| Compound | Space group | System | Theory | Remark | Result | measured |
|---|---|---|---|---|---|---|
| Zr2PdSi2 | P4/mbm | neutral Pd-on-Zr antisite, 40-atom cell, from the pure elements | MS0 | doubtful: it includes the strain energy of another functional's geometry | defect formation energy 1.6 eV | - |
| La2FeCoCGe2 | Cm | (010) surface, 4.0 Å film | r2SCAN | doubtful | work function 3.3 eV | - |
| Tl3AsSe3 | R3m | - | r2SCAN | - | lattice constant a 10.08 Å; lattice constant c 7.192 Å | a = 9.8, c = 7.08 Å |
| SrPtCuAl5 | Imm2 | - | r2SCAN | - | density of states within about 0.2 eV of the Fermi level 0.255 states/eV per atom | - |
| Ca3YZr2N6 | C2/m | - | PBEsol | without LO-TO splitting | top optical phonon 571 cm-1 | - |
| MoPt2Ge3 | Pmc21 | - | PBEsol | - | volume 16 Å³/atom | - |
| (11-20)-oriented Mg3TiRh4 surface | R-3m | 8.7-Å-thick slab | PBEsol | - | density of states within about 0.2 eV of the Fermi level 0.545 states/eV per atom | - |
| NaAg3TiTe4 | P-43m | - | N12-SX | - | calculated widest gap near the Fermi level 1.832 eV; calculated gap between filled and empty levels 1.832 eV | - |
| (001)-oriented TiTa surface | P4/nmm | 6.4-Å-thick slab | PBEsol | - | surface energy 1.6 J/m2 | - |
| LiMnSb | P4/nmm | Se substituting for Sb, substitution level 1/8 | SOGGA | - | calculated widest gap near the Fermi level 0.284 eV; calculated gap between filled and empty levels 0.000 eV | - |
| (10-10)-oriented Nb2PtGa3 surface | P6_3/mmc | 4.5-Å-thick slab | r2SCAN | - | calculated band gap 0.0 eV | - |
| Y4SiAsS2 | P2/m | Sn substituting for Si, substitution level 1/4 | r2SCAN | - | substitution energy 0.7 eV | - |
| Zr6GeSb2 | P-62m | - | BEEF-vdW | doubtful: it includes the strain energy of another functional's geometry | energy of formation -0.7 eV/atom | - |
| ordered GaP0.375As0.625 | Cm | neutral P antisite on the As site (site 2 of 5), 32 atoms per supercell, pure elements as reference | r2SCAN | - | defect formation energy -0.1 eV | - |
| (11-20)-oriented KRhF6 surface | R-3m | 3.8-Å-thick slab | r2SCAN | - | largest spin moment on one atom 1.278 μB | - |
| D019 MoCo3 | P6_3/mmc | Rh substituting for Co, substitution level 1/18 | r2SCAN | - | density of states within about 0.4 eV of the Fermi level 0.713 states/eV per atom; spin polarisation near the Fermi level 1.42 %; net spin moment of the cell 11.63 μB; largest spin moment on one atom 0.970 μB | - |
| SrLaNiO4 | Cmcm | - | PBEsol | - | volume 13 Å³/atom | - |
| BaAg3In4 | P4/mmm | Cs substituting for Ba, 1 in 4 | r2SCAN | - | substitution energy 1.8 eV | - |
| (11-20)-oriented ordered In0.5Ga0.5F3 surface | R-3 | 12.9-Å-thick slab | PBEsol | - | calculated smallest direct gap 3.149 eV | - |
| Sc4TiSb5 | - | (001)-cut slab, ≈14-Å-thick layer, film plane {100} in the underlying cubic frame | PBEsol | - | calculated band gap 0.0 eV | - |
| Na10AsPO8Te2 | P-4m2 | - | PBEsol | - | mean electronic relative permittivity 3.060; long-wavelength refractive index (mean over directions) 1.749; birefringence (extraordinary less ordinary index) -0.004 | - |
| TaNb14Rh | P4/mmm | neutral Ta antisite on the Nb site (site 4 of 5), 32 atoms per supercell, pure elements as reference | HSE06 | doubtful: it includes the strain energy of another functional's geometry | defect formation energy 0.1 eV | - |
| Ca2RuAgO6 | R3 | neutral Ca vacancy (site 2 of 2), 40-site supercell | HSE06 | - | calculated widest gap near the Fermi level 0.293 eV; calculated gap between filled and empty levels 0.293 eV; net spin moment of the cell 2 μB; largest spin moment on one atom 1.266 μB | - |
| (100)-oriented famatinite-type In0.25Ga0.75N surface | - | 9.3-Å-thick slab | r2SCAN | - | ionization energy 4.5 eV | - |